With ωB97M-V/SMD//B3LYP-D4, we obtain for the third intermediate in the aqueous cleavage of the Si-O bond of Si(OH)2-O in the ring Si(OH)2O(SiH2O)3 (a cluster model of SiO2) by HF (3 further explicit waters, etchant at 1 mol/L, associative path; at this point: adduct) a Si-O WBO (bond to leaving group) of 0.34, an IAO charge on the central Si atom of 1.93 e, a charge of the departing O atom in the intrinsic atomic orbital basis of -0.86 e and a Si–F Wiberg index for the newly created bond of 0.54.
Calculations on the initial intermediate of aqueous cleavage of the Si-O bond in Si(OH)3-OSi(OH)2F, a cluster model for SiO2, by HF together with H3O⁺ (3 further explicit waters, etchant at 1 mol/L, its parts already together, associative path; at this point: adduct) with ωB97M-V/SMD//B3LYP-D4 yield a Si-O WBO (bond to leaving group) of 0.66, an IAO charge on the central Si atom of 1.95 e, a charge of the departing O atom in the intrinsic atomic orbital basis of -1.02 e and a Si–F Wiberg index for the newly created bond of 0.51.
With ωB97M-V/SMD//B3LYP-D4, we obtain for the third transition state in the aqueous cleavage of the Si-O bond of SiF3-OAl(OH)3⁻ (a cluster model of a silicate of Al) by HF (3 further explicit waters, etchant at 1 mol/L, associative path; at this point: Si-O forms) a Si-O WBO (bond to leaving group) of 0.57, an IAO charge on the central Si atom of 2.06 e, a charge of the departing O atom in the intrinsic atomic orbital basis of -0.88 e and a Wiberg bond index (WBI) for the incipient Si–O bond of 0.06.